crystal	symmetry	theory	result
IrVNb$_{2}$	Ama2	DFT (r2SCAN)	partial DOS of Nb 4d states at E$_{F}$ per eV and Nb atom 0.45; partial DOS of V 3d states at E$_{F}$ per eV and V atom 0.85; partial DOS of Ir 5d states at E$_{F}$ per eV and Ir atom 0.28
InCuNb$_{2}$	P4/mmm	DFT (r2SCAN)	real part of the dielectric function at 633 nm 0.83; Im(ε) at 633 nm 18
ZrHfSi$_{2}$	P2$_{1}$/m	DFT (r2SCAN)	Fermi-level density of states 0.21 per eV per atom
CeAgLiCl$_{6}$	P$\bar{3}$1c	hybrid DFT (HSE06)	calculated electronic band gap 2.20 eV
ZnPt$_{4}$La	F$\bar{4}$3m	DFT (r2SCAN)	La 5d orbital occupancy per atom 2.4; barycentre of the filled part of the La 5d band referenced to the Fermi energy -3.20 eV; La 4f orbital occupancy per atom 0.2; barycentre of the filled part of the La 4f band referenced to the Fermi energy -2.12 eV; Pt 5d orbital occupancy per atom 9.0; barycentre of the filled part of the Pt 5d band referenced to the Fermi energy -3.18 eV
SnAu$_{2}$Ca$_{2}$	P4/mbm	DFT (r2SCAN)	width of the hyperbolic frequency range 0.00 eV; interband ε$_{2}$ averaged over 800–2500 nm 35
Ni$_{2}$ZrCa	P4/mmm	DFT (r2SCAN)	unscreened Drude ħω_p 4.38 eV; minimum Drude plasma frequency over polarization directions 3.49 eV; energy of the lowest plasmon mode 12.44 eV; quasi-static Q$_{LSPR}$ (−ε$_{1}$/ε$_{2}$) at 633 nm 0.13; solar absorptance of an opaque sample 42 %; daylight transmission at 10 nm thickness 32 %
GaPt$_{6}$Ni	P4/mmm	DFT (r2SCAN)	NN Ni–Pt separation 2.73 Å; d$_{NN}$(Pt–Pt) 2.73 Å; NN Pt–Ga separation 2.75 Å
Ga$_{2}$Pd$_{2}$Y	I4/mmm	DFT (r2SCAN)	V$_{zz}$(Y) -0.97 ×10²¹ V/m²; Y quadrupolar asymmetry parameter η$_{Q}$ 0.00; V$_{zz}$(Pd) -0.81 ×10²¹ V/m²; Pd quadrupolar asymmetry parameter η$_{Q}$ 0.00; magnitude of the Pd quadrupole coupling constant 12.9 MHz; highest NQR transition frequency for Pd 3.87 MHz
CaAu4Sn12	Im-3	DFT (r2SCAN)	B$_{0}$ 68 GPa
TlSr2CoO5	Cmc21	r²SCAN+U	m$_{h}$* (∥ b) 2.1 m0; hole effective mass along the a axis 19 m0; hole eff. mass (c direction) 24 m0
MnBiRbCl$_{6}$	P$\bar{3}$1c	r²SCAN+U+rVV10	m$_{e}$* in the ab plane 1.2 m0; electron effective mass along [001] 5.2 m0
MgAg4Zn5	P4/mmm	DFT (r2SCAN)	C$_{11}$ 100 GPa; C$_{12}$ 93.0 GPa; C$_{13}$ 84.7 GPa; C$_{33}$ 102 GPa; C$_{44}$ 62.5 GPa; C$_{66}$ 66.2 GPa
PtHg$_{2}$K$_{2}$Cl$_{8}$	C2/m	r²SCAN+rVV10	splitting of the top two valence bands 0.00 eV
Y3Co8Cu	R3m	DFT (r2SCAN)	mass density 7.60 g/cm³
Ni2IrSe4	Imma	DFT (r2SCAN)	saturation magnetic polarisation J$_{s}$ 0.011 T; degree of spin polarisation at the Fermi energy -5 %
RuY$_{5}$	C2/m	DFT (r2SCAN)	V$_{zz}$(Ru) -5.66 ×10²¹ V/m²; Ru quadrupolar asymmetry parameter η$_{Q}$ 0.50; magnitude of the Ru quadrupole coupling constant 62.9 MHz; highest NQR transition frequency for Ru 18.1 MHz
Cs$_{3}$CmSb$_{2}$O$_{6}$	P$\bar{3}$m1	r²SCAN shifted to the HSE06 gap	long-wavelength refractive index 1.91; electronic dielectric constant 3.64; index of refraction at 589 nm 1.97; optical birefringence (λ → ∞) 0.070; Δn(589 nm) 0.084; Abbe value 21
ZrYGe$_{4}$	Amm2	DFT (r2SCAN)	V$_{zz}$(Y) -1.78 ×10²¹ V/m²; Y quadrupolar asymmetry parameter η$_{Q}$ 0.81; V$_{zz}$(Zr) 1.78 ×10²¹ V/m²; Zr quadrupolar asymmetry parameter η$_{Q}$ 0.51; magnitude of the Zr quadrupole coupling constant 7.56 MHz; highest NQR transition frequency for Zr 2.17 MHz
NaBa4Ge3S10Cl	P63	r²SCAN+rVV10	splitting of the top two valence bands 0.00 eV
Gd6PuO12	R-3	r²SCAN shifted to the HSE06 gap	n$_{o}$(589 nm) 2.14; index of refraction along c at a wavelength of 589 nm 2.09
Ho5Ge3C	P63/mcm	DFT (r2SCAN)	worst-axis ρ$_{0λ}$ 66.5 ×10⁻¹⁶ Ω m²
PdLaPO	P4/nmm	DFT (r2SCAN)	V$_{zz}$(O) 0.70 ×10²¹ V/m²; O quadrupolar asymmetry parameter η$_{Q}$ 0.00; magnitude of the O quadrupole coupling constant 0.433 MHz; highest NQR transition frequency for O 0.130 MHz
C$_{8}$H$_{3}$F$_{2}$NO	P2$_{1}$2$_{1}$2$_{1}$	r²SCAN+rVV10 shifted to the HSE06 gap	long-wavelength refractive index 1.79; electronic dielectric constant 3.21; index of refraction at 589 nm 1.85; optical birefringence (λ → ∞) 0.333; Δn(589 nm) 0.376; Abbe value 18
BiPtCa	P6$_{3}$mc	DFT (r2SCAN)	real part of the dielectric function at 633 nm 3.1; Im(ε) at 633 nm 8.5
Pt$_{2}$RhNi	P4/mmm	DFT (r2SCAN)	interband ε$_{2}$ at 0.5 eV 114; interband ε$_{2}$ at 0.75 eV 83; interband ε$_{2}$ at 1 eV 56; interband ε$_{2}$ at 1.25 eV 44; interband ε$_{2}$ at 1.5 eV 37; interband ε$_{2}$ at 2 eV 24
C$_{6}$H$_{4}$Ag$_{2}$N$_{2}$O$_{5}$	P2$_{1}$/c	r²SCAN+rVV10	NN O–H separation 0.97 Å; NN C–H separation 1.08 Å; NN C–O separation 1.25 Å; NN C–N separation 1.33 Å; NN Ag–N separation 2.23 Å; NN Ag–O separation 2.26 Å
TlCaVBr6	C2/c	hybrid DFT (HSE06)	calculated electronic band gap 1.94 eV
Al$_{4}$Ga$_{5}$	I4/mmm	DFT (r2SCAN)	unscreened Drude ħω_p 11.14 eV; minimum Drude plasma frequency over polarization directions 11.08 eV; energy of the lowest plasmon mode 14.55 eV; quasi-static Q$_{LSPR}$ (−ε$_{1}$/ε$_{2}$) at 633 nm 3.1; solar absorptance of an opaque sample 7 %; daylight transmission at 10 nm thickness 7 %
sodium cobalt palladium oxide Na$_4$CoPd$_3$O$_8$	C2/m	r²SCAN+U	energy above the ground-state hull 88 meV/atom; mass density 5.42 g/cm³
AlGaO$_{3}$	Pna2$_{1}$	DFT (r2SCAN)	O 2p orbital occupancy per atom 5.1; oxygen 2p band centre (filled states only, valence band top at zero) -2.61 eV
A15 AlV$_{3}$	-	DFT (r2SCAN)	formation energy per atom -0.18 eV atom⁻¹